Simulation summary

reaction MoHCp(CO)3(g) + 5 NH3(g) → Mo(s) + 5 HCN(g) + 3 CO(g) + 8 H2(g) / CCSD(T) with measured sublimation enthalpies / ΔH_rxn(298 K): 9.13 eV
the reaction Ru(CH2CHCHCH2)(CO)3(g) + H2(g) → Ru(s) + 2 C2H4(g) + 3 CO(g) / CCSD(T) with measured sublimation enthalpies / ΔH_rxn(298 K): 1.69 eV
the reaction Rh(CH2CHCH2)(CO)2(g) + 1/4 H2O(g) → Rh(s) + 11/12 CH3CHCH2(g) + 9/4 CO(g) / CCSD(T) with measured sublimation enthalpies / ΔH_rxn(298 K): 0.26 eV
reaction IrCl(CO)3(g) + Al(CH3)3(g) + 1/2 H2(g) → Ir(s) + Al(CH3)2Cl(g) + 3 CO(g) + CH4(g) / ωB97M(2) with measured sublimation enthalpies (remark: the same calculation in ωB97M-V missed its lab check) / ΔH_rxn(298 K): 0.00 eV
reaction Ir(CH2CHCH2)3(g) + AlH(CH3)2(g) → IrAl(s) + 11/2 C2H4(g) / CCSD(T) with measured sublimation enthalpies and rev-vdW-DF2's formation energy of the solid / ΔH_rxn(298 K): -1.32 eV
reaction 2 [IrCl3]2(g) + 18 SiH2I2(g) → Ir4Si5(s) + 9 SiI4(g) + 4 SiHCl3(g) + 16 H2(g) / ωB97M-V with measured sublimation enthalpies and rev-vdW-DF2's formation energy of the solid (remark: this method missed its lab check) / ΔH_rxn(298 K): -25.77 eV
reaction WOF4(g) + 5 SiH2I2(g) → WSi2(s) + 2 SiF2(g) + SiO(g) + 10 HI(g) / ωB97M(2) with measured sublimation enthalpies and rev-vdW-DF2's formation energy of the solid (remark: the same calculation in ωB97M-V missed its lab check) / ΔH_rxn(298 K): 6.07 eV
net ALD reaction NbBr₅(g) + 13/2 SiH₂I₂(g) → NbSi₂(s) + 13/2 H₂(g) + 13/4 SiI₄(g) + 5/4 SiBr₄(g) / CCSD(T) with measured sublimation enthalpies and rev-vdW-DF2's formation energy of the solid / ΔH_rxn(298 K): -3.12 eV
the reaction 4/3 Al(N(CH3)2)3(g) + 1/2 [RhCl(CO)2]2(g) → RhAl(s) + 1/3 AlCl3(g) + 4 CH3NCH2(g) + 2 CO(g) + 2 H2(g) / ωB97M-V with measured sublimation enthalpies and rev-vdW-DF2's formation energy of the solid (remark: this method missed its lab check) / ΔH_rxn(298 K): 3.02 eV
the reaction Mo(N(CH3)2)4(g) + 8 SiHCl3(g) → MoSi2(s) + 6 SiCl4(g) + 4 CH3NCH2(g) + 6 H2(g) / CCSD(T) with measured sublimation enthalpies and rev-vdW-DF2's formation energy of the solid / ΔH_rxn(298 K): 0.29 eV
reaction Ti(CH3)Cl3(g) + 21/2 SiH2Cl2(g) → TiSi2(s) + SiCl3CH3(g) + 6 SiHCl3(g) + 3/2 SiCl2(g) + 15/2 H2(g) / ωB97M(2) with measured sublimation enthalpies and rev-vdW-DF2's formation energy of the solid (remark: the same calculation in ωB97M-V missed its lab check) / ΔH_rxn(298 K): -0.04 eV
reaction 2 Ru(CO)5(g) + 3/2 Si2H6(g) → Ru2Si3(s) + 10 CO(g) + 9/2 H2(g) / CCSD(T) with measured sublimation enthalpies and rev-vdW-DF2's formation energy of the solid / ΔH_rxn(298 K): -0.44 eV
the reaction 5 Mo((CH3)3CN)2(N(CH3)2)2(g) + 3 SiCl4(g) → Mo5Si3(s) + 10 CH3C(CH2)CH3(g) + 10 CH3NCH2(g) + 4 H2(g) + 5 N2(g) + 12 HCl(g) / ωB97M(2) with measured sublimation enthalpies and rev-vdW-DF2's formation energy of the solid (remark: the same calculation in ωB97M-V missed its lab check) / ΔH_rxn(298 K): 18.78 eV
reaction Rh(Me-amd)(CO)2(g) + 2 SiH2I2(g) → RhSi(s) + SiI4(g) + CH3CHNCH3(g) + HCN(g) + 2 CO(g) + 5/2 H2(g), Me-amd: N,N'-dimethylacetamidinate / ωB97M(2) with measured sublimation enthalpies and rev-vdW-DF2's formation energy of the solid (remark: the same calculation in ωB97M-V missed its lab check) / ΔH_rxn(298 K): 0.22 eV
the reaction 1/2 [NiCl2]2(g) + 1/3 SiH3CH3(g) → Ni(s) + 1/3 SiCl3CH3(g) + HCl(g) / ωB97M(2) with measured sublimation enthalpies (remark: the same calculation in ωB97M-V missed its lab check) / ΔH_rxn(298 K): -1.24 eV
reaction 2 Ni(acac)2(g) + SiHCl3(g) + 15 H2(g) → Ni2Si(s) + 10 C2H4(g) + 3 HCl(g) + 8 H2O(g), acac: acetylacetonate / CCSD(T) with measured sublimation enthalpies and rev-vdW-DF2's formation energy of the solid / ΔH_rxn(298 K): 1.12 eV